DFT results

Task: estimate the rev-vdW-DF2 result for the band of the antisymmetric Si-O stretch of O bonded to Hf and two Si (the higher in wavenumber of 2 such; one mode per cell) at the reacting site after the step HfCl4 → HfCl3* + Cl* on bare α-quartz SiO2(0001), closed by siloxane bridges (1.4 nm² cell) (remark: the product may have lower forms).
Answer: mean bond distance of the stretching bonds 1.641 Å

Q: What does r2SCAN+rVV10 give for the band of the symmetric Si-O stretch of O bonded to two Si (mixed with the symmetric Si-C stretch of CH3 bonded to Si; motion of the slab's own bonds; one mode per cell) at the reacting site after the step O-H* + SiMe3(NMe2) → O-SiMe3* + HNMe2 on dimerized Si(100)-(2×1) slab with one Si–OH and one Si–H bond per dimer (all Si–OH on the same side of the row) (1.2 nm² cell) (remark: the product may have lower forms)?
A: The mean bond distance of the stretching bonds is 1.650 Å, the Cartesian spring constant between the bonded atoms along the internuclear axis is 22.7 eV/Å² and the band composition (share of the assigned motion) is 45 %.